Simulation summary

TM predicts that aluminum-site arsenic (As_Al) (next to 3 C) in rhombohedral Al₆C₃N₂ (space group R3̄m, #166) (on 1 of 18 sublattice sites) (remark: doubtful: it includes the strain energy of another functional's geometry) has a substitution energy of 3.12 eV. r2SCAN predicts that zirconium-site niobium (Nb_Zr) in tetragonal BiScZr (space group I4/mmm, #139) (on 1 of 10 sublattice sites) has a substitution energy of 0.47 eV. r2SCAN gives Al substituting for Pt in Zr4PtCu (space group P4/mmm) (1 in 4) a substitution energy of 1.83 eV. PET-OMAD-S (machine-learned potential) gives boron-site aluminum (Al_B) in monoclinic BLaS₃ (space group C2/m, #12) (on 1 of 8 sublattice sites) a substitution energy of -1.29 eV. SevenNet-l3i5 (machine-learned potential) predicts that Se substituting for F (site 1 of 3) in Cs3YF6 (space group P-1) (1 in 18) has a substitution energy of 4.89 eV. BEEF-vdW predicts that Ta substituting for Mo in Ti2WMoTe8 (space group Pmm2) (1 in 4) (remark: doubtful: it includes the strain energy of another functional's geometry) has a substitution energy of -0.34 eV. PBEsol predicts that indium-site yttrium (Y_In) in delafossite silver indium oxide (space group R3̄m, #166) (on 1 of 7 sublattice sites) has a substitution energy of -4.63 eV. optB86b-vdW gives boron-site cobalt (Co_B) in rhombohedral B₂O₆PtSr (space group R3̄, #148) (on 1 of 8 sublattice sites) (remark: doubtful: it includes the strain energy of another functional's geometry) a substitution energy of 4.67 eV.